hexagonal ZrMoSe4 (space group P-6m2, no. 187) by DFT-LDA (remark: doubtful: it includes the strain energy of another functional's geometry) -> ΔHf -0.9 eV per atom
zincblende BeS by GGA-PBEsol -> ΔHf -1.1 eV per atom; vs experiment: formation enthalpy = -233.9 kJ/mol, or -1.212 eV/atom (298 K)
trigonal Sn2ZnNi (space group P-3m1, no. 164) by GGA-PBEsol -> ΔHf -0.2 eV per atom
In5P3As2 (space group I-4m2) by GGA-PBE -> ΔHf -0.2 eV per atom
orthorhombic MnSrGe2O7 (space group Cmcm, no. 63) by PBE+U -> ΔHf -2.2 eV per atom
trigonal NbTaHfN3 (space group P3m1, no. 156) by r²SCAN (remark: doubtful: it includes the strain energy of another functional's geometry) -> ΔHf -1.3 eV per atom
tetragonal CuRu (space group P4/mmm, no. 123) by MACE-MPA-0 (machine-learned potential) -> ΔHf 0.4 eV per atom
trigonal TaWS4 (space group P-3m1, no. 164) by PET-OMat-S (machine-learned potential) (remark: doubtful: it includes the strain energy of another functional's geometry) -> ΔHf -0.9 eV per atom